First-principles data

compound & symmetry & case & method & remark & work function [eV] & measured \\
\hline
TiPdZnAl (110) & F-43m, #216 & 10.9 Å slab & MS-PBEl & - & 4.36 & - \\
L12 PtNi3 (311) & Pm-3m, #221 & 6.5 Å slab & HSE06 & doubtful & 4.40 & - \\
RhAl8 (100) & I4/mmm, #139 & 8.4 Å slab & r2SCAN & - & 4.00 & - \\
Hf2Au3 (100) & P4/nmm, #129 & 8.8 Å slab & PBEsol & - & 4.08 & - \\
Au3Cu (11-20) & R-3m, #166 & 7.1 Å slab & LDA & - & 4.97 & - \\
Pt2PdNi3 (11-20) & P3m1, #156 & 4.0 Å slab & HSE06 & - & 4.48 & - \\
VCr3 (110) & Cmcm, #63 & 9.3 Å slab & HSE06 & - & 3.98 & - \\
ordered Hf0.75Ti0.25Te2 & R-3m, #166 & 2D slab, 2 monolayers & r2SCAN+D3(BJ) & - & 4.94 & - \\
Y3Ru2Ge4 (010) & C2/m, #12 & 8.6 Å slab & r2SCAN & - & 3.88 & - \\
Fe2Co3Pt4 (001) & C2/m, #12 & 22.5 Å slab & LDA & - & 4.54 & - \\
Sc3Ru2Cu (110) & P4/mmm, #123 & 9.1 Å slab & HSE06 & - & 3.92 & - \\
LaYAg2 & P4/mmm & (110) surface, 7.7 Å film & r2SCAN & - & 3.10 & - \\
dicopper oxide (311) & Pn-3m, #224 & 7.6 Å slab & vdW-DF2 & - & 5.74 & Cu2O (Pn-3m): work function 5.15 eV (photoemission) \\
NiAg2Cu4 (11-20) & R3m, #160 & 4.0 Å slab & PBEsol & - & 4.49 & - \\
BaCa & P4/nmm & (110) surface, 9.9 Å film & HISS & - & 2.46 & - \\
WRh2Co & - & (100) thin film, ~8 Å thick ({0001} of the parent hexagonal lattice), outermost Co replaced by Cu & HSE06 & doubtful: a missing or small moment may come from starting with too little spin, or none & 5.17 & - \\
YGaGe & P3m1 & (11-20) surface, 10.3 Å film & LDA & doubtful: the cell's symmetry or starting geometry may have kept it from a lower structure & 4.27 & - \\
Y2SnC (11-20) & P6_3/mmc, #194 & 3.6 Å slab & PBEsol & doubtful & 2.61 & - \\
VGeSb & P4/nmm & (100) surface, 9.0 Å film & r2SCAN & doubtful & 4.45 & - \\
IrCo2NiGa4 (11-20) & R-3m, #166 & 10.3 Å slab & r2SCAN+rVV10 & - & 4.91 & - \\
GdPdSb & - & (10-10) thin film, roughly 8 Å in thickness, outermost Pd sites occupied by Au & HSE06 & - & 4.66 & - \\
Sc6IrSb2 (10-10) & P-62m, #189 & 13.2 Å slab & r2SCAN & - & 3.24 & - \\
ordered Hf0.5Zr0.5Ga (110) & I4_1md, #109 & 4.1 Å slab & PBEsol & doubtful & 4.53 & - \\
La4Te3S & R-3m & (11-20) surface, 6.5 Å film & PBEsol & - & 2.72 & - \\